Calculated properties

According to DFT (PBEsol), the band of the bend of OH bonded to Hf and Si (one mode per cell) at the reacting site after the step O-H* + O-Hf(OMe)3* → (O)2Hf(OMe)2* + MeOH (earlier: Hf(OMe)4 monomer binds at O-H and loses OMe as MeOH) on amorphous SiO$_{2}$ surface with 4.1 OH groups per nm² (1.5 nm² cell) (remark: not checked against measurements; one small patch, and a learned potential made the glass; the product may have lower forms; rough, from few k-points) has an infrared intensity per cell, sum of the two in-plane polarizations of 37 km/mol.